compound, symmetry, case, method, cleavage energy [J m⁻²]
monoclinic LiAuI4, P21/c, "atomically thin sheet, thickness of 2 layers", PBE+D3(BJ), 0.31
rhombohedral In2SeS, R3m, "atomically thin sheet, 1-layer", PET-OMAD-S+D3(BJ) (machine-learned potential), 0.48
rhombohedral scandium(III) telluride, R-3m, "atomically thin sheet, 1-layer", DFT (LDA), 0.25
rhombohedral niobium disulfide, R-3m, "atomically thin sheet, thickness of 3 layers", PBE+D3(BJ), 0.54
monoclinic Mg2ZnCl6, C2/m, "atomically thin sheet, thickness of 2 layers", PBE+D3(BJ), 0.20
monoclinic SnGeSeTe, Pm, "atomically thin sheet, thickness of 2 layers", r²SCAN+rVV10, 0.49
MoSTe, P63mc, "sheet, 1 layer", PBE+D3(BJ), 0.69
trigonal PbTiCl3I3, P3, "atomically thin sheet, thickness of 2 layers", PET-OMat-S+D3(BJ) (machine-learned potential), 0.19
monoclinic Bi4Sb2Te9, C2/m, "atomically thin sheet, 1-layer", PET-MAD-S 1.6+D3(BJ) (machine-learned potential), 0.33
trigonal InGaS2, P-3m1, "atomically thin sheet, thickness of 3 layers", PET-OMAD-S+D3(BJ) (machine-learned potential), 0.46
rhombohedral carbon, R-3m, "atomically thin sheet, thickness of 3 layers", DFT (LDA), 0.13
monoclinic NbW3S8, Cm, "atomically thin sheet, 1-layer", rev-vdW-DF2, 0.44